DFT results

| crystal | system | method | remark | surface excess stress per side of the slab, parallel to the 5.04 Å cell axis (negative if compressive) [N/m] | excess stress per surface transverse to the 5.04 Å cell edge (positive values tensile) [N/m] | magnitude of the excess shear stress per face along the 5.04 Å cell edge [N/m] |
|---|---|---|---|---|---|---|
| T-phase (P42/nmc) HfO2 (112) film with 7 layers of metal ions and vacuum on both sides | indices defined for lattice constants 3.6, 3.6, 5.2 Å, nothing adsorbed | r2SCAN+rVV10 | not checked against measurements; the film left that phase as it relaxed, and what it became depends on the search | -3.58 | 2.91 | 0.04 |
| a free-standing (001) film of 6 cation layers cut from polar orthorhombic (Pca21) Hf0.5Zr0.5O2 | polar axis c, Hf and Zr in alternate planes, with 1 H2O taken up on each face per 26 Å² cell, faces named by its polarization as cut | r2SCAN+rVV10 | not checked against measurements; the film left that phase as it relaxed, and what it became depends on the search | -2.70 | 4.55 | 1.23 |